* CoSi2, (111) film, about 9 Å thick, with W for the outermost Si: DFT-PBE work function Φ 4.3 eV
* ZnAuGe2 (#31): DFT-PBE average DOS within approximately ±0.2 eV of the Fermi level 0.405 states/eV per atom
* SnSSe (#156), phosphorus dopant on a selenium site (site 1 of 5), x_P = 6.67%: r2SCAN+D3(BJ) (remark: doubtful: the moment doesn't fit the electron count, so bands are partly filled on this k-mesh) net μ_spin per cell 0.759 μB, largest local magnetic moment (spin contribution) 0.118 μB
* Li2HfVO4 (#123): PBE+U average DOS within approximately ±0.4 eV of the Fermi level 0.131 states/eV per atom, DOS spin polarization near EF 55.32 %, largest local magnetic moment (spin contribution) 2.336 μB
* WGe2 (#139), neutral vacancy on the tungsten sublattice, 27 atoms per supercell: DFT (LDA) average DOS within approximately ±0.4 eV of the Fermi level 0.255 states/eV per atom
* ZrTi2SnS8 (P2), sheet, 1 layer: rev-vdW-DF2 cleaving energy 0.3 J/m²
* Hf2Ti2C3N (#166): DFT (LDA) average DOS within approximately ±0.2 eV of the Fermi level 0.237 states/eV per atom
* ZrPtSi (F-43m), (110) surface, 10.7 Å film: rev-vdW-DF2 electron affinity 4.0 eV
* Sb6SeTe8 (#1), neutral vacancy on the antimony sublattice (site 4 of 6), 30 atoms per supercell: PBEsol+D3(BJ) calculated HOMO-LUMO energy gap ΔEHL 0.000 eV
* NiO (Fm-3m): DFT-PBE (remark: not the ground state) average DOS within approximately ±0.2 eV of the Fermi level 0.710 states/eV per atom, Fermi velocity averaged over the Fermi surface 3.422 10⁵ m/s, DOS spin polarization near EF -6.35 %, largest local magnetic moment (spin contribution) 1.211 μB; vs observed: ordered moment = 1.8 μB (rock salt, for Ni, approximate)
* InAl2BP4 (#156), (11-20) face, film 9.4 angstroms in thickness: DFT-r2SCAN mean nearest-neighbor separation 2.213 Å, film thickness (nucleus to nucleus) 8.749 Å, closest atom–atom distance 1.885 Å
* CSi3 (#156), (11-20) face, film 6.8 angstroms in thickness: RPBE electron affinity 4.4 eV
* Sr2N (#166), (11-20) face, film 3.8 angstroms in thickness: DFT-r2SCAN (remark: doubtful: it includes the strain energy of another functional's geometry) surface energy per unit area 0.5 J/m²
* CdO (#216), (110) face, film 9.1 angstroms in thickness: DFT-PBE surface energy per unit area 0.7 J/m²; vs observed: CdO (Fm-3m): mean surface energy = 0.5 J/m² (rough surface enthalpy from heat of dissolution of powder, heat of solution calorimetry)
* Al2CTe, (11-20) thin film, film thickness ~7 Å, plane indexed on the ordered lattice, S replacing the outermost Te atoms: DFT-PBE calculated minimum direct band gap 1.124 eV
* ordered Si0.5Ge0.5O2 (#4), (100) face, film 4.4 angstroms in thickness: DFT-PBE calculated minimum direct band gap 4.132 eV
* ordered Si0.5Ge0.25Sn0.25 (#115), arsenic dopant on a germanium site, 1/8 substitution: DFT-PBEsol substitution energy E_sub 0.6 eV
* Ti3WC2 (#46), neutral titanium-on-tungsten antisite, 24-atom cell, chemical potentials of the pure elements: r2SCAN+SOC (remark: doubtful: it includes the strain energy of another functional's geometry) energy of formation -1.0 eV
* TiW2 (#65), (010) face, film 13.5 angstroms in thickness: DFT-PBE mean nearest-neighbor separation 2.696 Å, film thickness (nucleus to nucleus) 11.13 Å, closest atom–atom distance 2.684 Å
* TaWSi4 (#12), (100) face, film 8.0 angstroms in thickness: PET-MAD-S 1.6 (machine-learned potential) surface energy per unit area 2.0 J/m²
* ReSTe (#160), 2D slab, number of layers: 3: DFT-PBE average DOS within approximately ±0.2 eV of the Fermi level 0.837 states/eV per atom
* LaPd2Ge2 (#139), (100) face, film 6.5 angstroms in thickness: PET-OMat-S (machine-learned potential) surface energy per unit area 1.0 J/m²
* Hg2P3Cl (#15), (001) face, film 3.7 angstroms in thickness: DFT-PBEsol mean nearest-neighbor separation 2.356 Å, film thickness (nucleus to nucleus) 2.293 Å, closest atom–atom distance 2.177 Å
* O3-KCrS2, (11-20) face, film 7.2 angstroms in thickness: DFT (LDA) (remark: doubtful: it includes the strain energy of another functional's geometry) surface energy per unit area 0.8 J/m²
* TiTaSi4 (#38), neutral vacancy on the silicon sublattice (site 3 of 4), 30-atom cell, chemical potentials of the pure elements: DFT (LDA) (remark: doubtful: it includes the strain energy of another functional's geometry) energy of formation 0.7 eV
* MgZnBr4 (P-1): PET-OMat-S+D3(BJ) (machine-learned potential) atomic volume 26 Å³ per atom
* ordered ZnS0.5Te0.5 (#160), (11-20) face, film 8.1 angstroms in thickness: DFT-PBEsol mean nearest-neighbor separation 2.356 Å, film thickness (nucleus to nucleus) 7.000 Å, closest atom–atom distance 2.260 Å
* ordered FeSe0.5Te0.5 (#59), (100) face, film 5.8 angstroms in thickness: DFT (LDA) net magnetization 0.7 μB/atom
* ZrS3 (#11): PET-MAD-S 1.6+D3(BJ) (machine-learned potential) atomic volume 21 Å³ per atom
* Sb4S3Se3 (Pmn21): r2SCAN+D3(BJ) enthalpy of formation -0.3 eV/atom
* ordered Zr0.5Hf0.5C (#166), (10-10) face, film 3.8 angstroms in thickness: PET-OMat-S (machine-learned potential) surface energy per unit area 2.7 J/m²
* NaSi2 (#213), (001) face, film 6.4 angstroms in thickness: DFT-PBEsol mean nearest-neighbor separation 2.548 Å, film thickness (nucleus to nucleus) 5.662 Å, closest atom–atom distance 2.266 Å